Computed values

| compound | system | theory | shortest adsorbate-surface H(ads)···C(surf) contact (non-bonded) [Å] | largest Δr(H–H) upon adsorption [Å] |
|---|---|---|---|---|
| H2 adsorbed on freestanding graphene | coverage 0.77 per nm², intact | r2SCAN+rVV10 | 2.99 | 0.002 |